Computed values

w-AlN, aluminum-site calcium next to nitrogen-site sulfur, charge +1, spin 1/2, about Cs symmetry, nucleus: N with 3 Al at 1.83 to 1.85 Å and 1 Ca at 2.16 Å, 3.78 Å from the atom with the most spin, mean of 2 alike
functional: DD-PBE0 on HSE06 geometries
¹⁴N isotropic hyperfine coupling constant: 0.68 MHz
¹⁴N anisotropic hyperfine constant b (A∥ = a + 2b): 1.18 MHz
¹⁴N quadrupole coupling constant e²qQ/h: -1.16 MHz
spin density integrated over the atom's Voronoi cell: 0.022 electrons

TiBr₄/SiHCl₃/H₂ thermal ALD of TiSi₂ on Si-terminated C49-TiSi₂(021) (a < c < b setting), doses: 10 Pa for 2 s then 100 Pa for 10 s then 100 Pa for 10 s, with 5 s purges
functional: a mean-field microkinetic model on r2SCAN+rVV10//rev-vdW-DF2 (worse than guessing on published processes)
remark: this model missed its lab check; some by-products' volatility is assumed; saturation is unsure, as dense layers rebuild the surface; no growth of TiSi2, with solid TiCl3 favoured; that may be false, as this functional puts deposition too far uphill
net per-cycle Si growth at 200 °C: 0.00 atoms/nm²
net per-cycle Ti growth at 200 °C: 0.00 atoms/nm²